First-principles data

compound, space group, theory, magnetic moment [μB/atom]
Ba2GdNbO6, I4/m, r²SCAN+D3, 0.7
Mn3B4, Immm, SCAN, 1.0
K3Mo10O30, C2/m, LAK, 0.0
B2 YIr, Pm-3m, revPBE+D3, 0.0